r2SCAN+rVV10 gives GaMe3 adsorbed on bare monoclinic HfO2(-111) (coverage 0.76 per nm², intact) an adsorbate charge state from Bader charge analysis (net charge, electron gain negative) of -0.01 e and a vacuum level shift upon adsorption of 0.07 eV.
r2SCAN + T-matrix and Boltzmann transport predicts that interstitial arsenic (As_i) in β-SiC (+5 charge state, excluding phonon scattering by free carriers) (remark: this method missed its lab check on dopants that give free carriers; the defect's scattering is probably a little low; may not be converged in the phonon mesh; rough, as it's largely extrapolated to long waves) has a lattice thermal conductivity at 300 K for a defect concentration of 1 × 10²¹ cm⁻³ of 74.3 W m⁻¹ K⁻¹.
harmonic transition-state theory on optB88-vdW//rev-vdW-DF2 gives the reaction RuI* → Ru* + I* on Ru(0001) (remark: the same calculation in rev-vdW-DF2 missed its lab check on barriers; a pose with a barely broken bond is lower; an earlier saddle may be higher) a log₁₀ of the forward rate constant kf (s⁻¹) at 200 °C of 11.8, a log₁₀ of the forward rate constant kf (s⁻¹) at 300 °C of 11.9 and a log₁₀ of the forward rate constant kf (s⁻¹) at 400 °C of 11.9.
PBEsol ΔSCF on r2SCAN+rVV10 geometries gives a surface W atom (bonded to 10 W, and to 2 C of the adsorbate; 0.1 Å above the adsorbate-free surface's top heavy atom) beside reacted thiophene (split into C4H4 (on W) and S (on W)) on pristine W(110) (surface concentration Γ = 0.88 nm⁻²) (remark: its lab check passed, but had no case like this; other products may be lower) a W 4f7/2 binding energy (referenced to the Fermi level, calibrated to one measured line) of 31.27 eV and a W 4f7/2 binding energy shift relative to the substrate peak of -0.12 eV.
hybrid DFT (HSE06) predicts that a-InGaZnO (In:Ga:Zn = 2:3:1) with one O atom replaced by N (at an O position whose bonds measured 1.84 and 1.87 Å to Ga and 2.07 Å to In before the defect was introduced) (remark: a learned potential made the glass; not checked against measurements, and a related check on crystals missed; one site in one model) has an energy change on filling the oxygen vacancy from ½N2 (charge 0 before and -1 after, Fermi level at the conduction band edge, negative if favourable) of 0.31 eV and an energy change on filling the oxygen vacancy from ½N2 (charge +2 before and -1 after, Fermi level at the conduction band edge, negative if favourable) of -1.28 eV.
rev-vdW-DF2 gives the band of the Hf-O stretch of O bonded to C and Hf (one mode per cell) at the reacting site after the step O-H* + Hf(MeCp)2Me(OMe) → O-Hf(MeCp)2(OMe)* + CH4 on hydroxylated α-Al2O3(0001) surface with 15.3 bridging OH groups per nm² (1.4 nm² surface cell) (remark: the product may have lower forms) an average length of the bonds undergoing the stretching vibration of 2.011 Å.
r2SCAN+rVV10 gives a C atom (bonded to 2 N, and to 3 Mo of the surface) of intact adsorbed 1,3-dimethylimidazol-2-ylidene on pristine Mo(110) (surface concentration Γ = 0.89 nm⁻²) a d(C–N) of 1.46 Å, a minimum C–Mo bond distance to the substrate of 2.12 Å, a maximum bond length r_max(C–Mo_surf) of 2.44 Å and a z coordinate relative to the highest non-hydrogen atom of the slab without adsorbate of 1.6 Å.
PBE0-D3(BJ) gives the gas-phase reaction InBr3(py) → InBr3 + pyridine (py: pyridine) (remark: this method missed its lab check) a bond strength as the dissociation enthalpy at T = 298 K of 124.6 kJ/mol and a reaction entropy at 298 K and 1 bar of 154 J/(mol K).
LAK on r2SCAN geometries gives an H atom (neighbours Ga at 1.63 Å (which has 4 O), In at 2.15 Å (5 O); nearest O at 2.49 and 2.53 Å) at an O vacancy holding two H (charge 0; as two H on metals; the missing O was bonded to 2 In, 1 Ga and 1 Zn; nearest metals Ga at 1.7 Å, Zn at 2.1 Å, In at 2.5 Å, In at 2.8 Å and Ga at 2.9 Å) in low-density amorphous InGaZnO4 (5.53 g/cm³) (remark: such values missed their lab check, which had only other elements; a learned potential made the glass) a ²H C_Q of 0.077 MHz and an EFG asymmetry parameter η of 0.10.
binary-encounter-Bethe (BEB) theory on Hartree-Fock orbitals with an ωB97M-V threshold predicts that gaseous InI2 (name: indium diiodide) (remark: not checked against measurements) has a total electron-impact ionization cross section Q_ion(70 eV) of 14.2 Å², a total electron-impact ionization cross section Q_ion(100 eV) of 13.1 Å², a total electron-impact ionization cross section Q_ion(200 eV) of 9.77 Å², a total electron-impact ionization cross section Q_ion(500 eV) of 5.56 Å² and a total electron-impact ionization cross section Q_ion(1000 eV) of 3.35 Å².
DFT (PBEsol) predicts that the band of the bend of SiH bonded to two Cl and Ge (the lower in wavenumber of 2 such; one mode per cell) at the reacting site after the step SiH2Cl2(g) → SiHCl2* + H* (at the two atoms of one dimer (bare Si and bare Ge)) on (2×1) reconstruction of clean Si(001) (2.4 nm² surface cell) (remark: the product may have lower forms) has a band position (harmonic approximation) of 698 cm^-1.
r2SCAN+rVV10 predicts that adsorbed CH3F on an unsupported MoS2 monolayer (coverage 0.72 × 10¹⁴ cm⁻², molecular state) has an energy cost of deforming the surface to its adsorbed geometry of 0.00 eV, an adsorbate contribution to the deformation energy of 0.00 eV, an interaction energy (E_int) of the distorted fragments, adsorbate and surface of -0.19 eV, a non-local dispersion part of the adsorption energy of -0.12 eV, a change in zero-point energy upon adsorption of 0.02 eV and a top harmonic vibrational wavenumber of the adsorbate of 3113 cm^-1.